{"formula": "NaSi2N3", "sg": "P31", "xc": "DFT-r2SCAN", "in-plane strain for the best match to the GaN(0001) substrate without symmetry breaking [%]": 0.8, "area of the smallest interface cell matching the GaN(0001) substrate to within 2% [Å²]": 26, "misfit strain for the best simple symmetry-preserving match to GaN(0001) [%]": 0.8, "lattice mismatch strain with the GaN(0001) substrate at the best simple match [%]": 0.8}
{"formula": "F6 Li2 Lu1 Na1", "sg": "R3", "xc": "DFT-r2SCAN", "in-plane strain for the best match to the GaN(0001) substrate without symmetry breaking [%]": 2.7, "area of the smallest interface cell matching the GaN(0001) substrate to within 2% [Å²]": 176, "misfit strain for the best simple symmetry-preserving match to GaN(0001) [%]": 2.7, "lattice mismatch strain with the GaN(0001) substrate at the best simple match [%]": 2.7}
{"formula": "B2 Ni3 Ta4", "sg": "P-62m", "xc": "DFT-r2SCAN", "in-plane strain for the best match to the GaN(0001) substrate without symmetry breaking [%]": 6.3, "area of the smallest interface cell matching the GaN(0001) substrate to within 2% [Å²]": 132, "misfit strain for the best simple symmetry-preserving match to GaN(0001) [%]": 6.3, "lattice mismatch strain with the GaN(0001) substrate at the best simple match [%]": 6.3}